* cesium lanthanum zinc telluride (CsLaZnTe3) (space group Cmcm): SevenNet-l3i5 (machine-learned potential) formation energy from the elements -1.18 eV per atom
* SrMn2H6 (space group P6/mmm): GGA-PBEsol K0 57 GPa